Compound, Case, Theory, Remark, Result
the gas-phase ion-pair formation e⁻ + Rh(iPr-amd)(CO) → Rh(CO)⁻ + iPr-amd⁺ (rearranged) + e⁻, "iPr-amd: N,N'-diisopropylacetamidinato", PBE0-D3(BJ)//ωB97X-D3(BJ), not checked against measurements, thermochemical reaction threshold ΔE(0 K) 7.63 eV
RP-phase Sr4Ti3O10, "(001) film clamped to the lattice of SrRuO3, space group Cmce", DFT-LDA, not checked against measurements; its symmetry isn't settled, "strain energy E_strain relative to the zero-stress cell 6.7 meV per formula unit; in-plane stress (σ_xx + σ_yy)/2 (tensile positive) 1.3 GPa; applied in-plane strain ε_∥ (biaxial, tensile > 0) 0.40 %"